{"compound": "Mo (molybdenum)", "space_group": "Im-3m, cubic", "system": "I–vacancy complex, equilibrium vacancies, 1 bar I2, compound formation excluded", "method": "RPBE on rescaled r²SCAN geometries", "remark": "not checked against measurements", "log10 of the equilibrium concentration of dissolved I in atoms per host atom at 100 °C": -54.8, "log10 of the equilibrium concentration of dissolved I in atoms per host atom at 400 °C": -32.6, "log10 of the equilibrium concentration of dissolved I in atoms per host atom at 800 °C": -22.2}
{"compound": "few-layer WSe2 (N = 3) with an AbA-BcB-CaC stacking pattern", "system": "stacking notation starts at the bottom, capitals mark anions", "method": "rev-vdW-DF2", "remark": "not checked against measurements; sensitive to the choice of valence shells", "E_b per interface [meV Å⁻²]": 22.40}
{"compound": "α-aluminum oxide", "space_group": "R-3c, rhombohedral", "system": "Ge–Si defect pair (GeAl–SiAl), charge -1, spin 1/2, about C3 symmetry, nucleus: Si with 6 O at 1.77 to 1.87 Å, part of the defect, 3.29 Å from the atom with the most spin", "method": "DD-PBE0 on HSE06 geometries", "remark": "this charge is never the stable one; the isotropic part lacks core polarization", "Si-29 contact hyperfine constant [MHz]": 1.71, "²⁹Si dipolar hyperfine coupling T (A∥ = a_iso + 2T) [MHz]": -0.49}
{"compound": "Ni–ring bond cleavage in adsorbed Ni(cyclo[C(CHCH3)CHCHCHCH]) on Ni(111), giving Ni* and cyclo[C(CHCH3)CHCHCHCH]*", "method": "harmonic transition-state theory on optB88-vdW//rev-vdW-DF2", "remark": "the same calculation in rev-vdW-DF2 missed its lab check on barriers; an adsorbate's ring lies on the surface, and has nearly left its metal", "lg(k_fwd/s⁻¹) at 200 °C": 9.0, "lg(k_fwd/s⁻¹) at 300 °C": 9.6, "lg(k_fwd/s⁻¹) at 400 °C": 10.0}
{"compound": "interstitial O near the interface of Al2O3 on 4H-SiC(0001)", "system": "5.2 Å into the amorphous Al2O3 from interface 2, the C face, (000-1), of 4H-SiC against Al2O3, bonded to 2 Al at charge 0, bonded to 3 Al at charge -2", "method": "hybrid DFT (HSE06)", "remark": "one site in one model; one charge is only metastable; its depth differs with its charge; this method missed its lab check; includes rebonding", "vertical transition level for charge -1 to -2 above the VBM of 4H-SiC [eV]": 2.35, "reorganisation energy released in charge state -2 after vertical charge transition from -1 [eV]": 2.78, "offset ΔQ of the potential energy minima in the configuration coordinate diagram, -1/-2 [amu^½ Å]": 16.5}
{"compound": "the reaction Si2Cl6* → SiCl2SiCl3* + Cl* on Si-terminated C54-TiSi2(111) precovered with 8.8 Br per nm²", "system": "1.36 nm² cell", "method": "harmonic transition-state theory on RPBE//rev-vdW-DF2", "remark": "the surface itself rearranges; the layer rearranges into a lower form than its reference; the layer has a lower arrangement that the search missed; the barrier may be too high, as the path starts above the reactants' lowest state; counts from the reactant's rearranged layer; the top may be too high, as its layer is in a higher form than the reactant's; the search may have missed a lower arrangement of the layer; may include a further rebuilding of the surface; the layer is metastable; the barrier may be too low, as DFT didn't follow the whole path; may be too fast, as any rise to the separated fragments isn't counted; the reactant is unbound in this method, so this means little", "lg(k_fwd/s⁻¹) at 200 °C": -27.8, "lg(k_fwd/s⁻¹) at 300 °C": -20.7, "lg(k_fwd/s⁻¹) at 400 °C": -15.7}
{"compound": "BAs", "space_group": "F-43m", "system": "in uniaxial strain normal to (110), lateral lattice held", "method": "DFT (r2SCAN)", "strain energy at 18% tensile strain [meV/atom]": 309.3, "strain energy at 21% tensile strain [meV/atom]": 393.0, "strain energy at 24% tensile strain [meV/atom]": 479.0, "strain energy at 27% tensile strain [meV/atom]": 565.3, "strain energy at 30% tensile strain [meV/atom]": 650.0}
{"compound": "AlF3 (aluminium fluoride)", "system": "lattice F atom given an initial recoil energy, α-AlF3, 2 Al neighbours, 176-atom supercell at 0 K, PKA direction ≈3° from [10-10], 49° from the closest bond direction, impact parameter 0.3 Å with the F atom 5.0 Å ahead, single trajectory at E_PKA = 29.7 eV", "method": "DFT (r2SCAN)", "remark": "not checked against measurements", "trajectory's peak potential energy above that of the defect-free crystal [eV]": 22.30}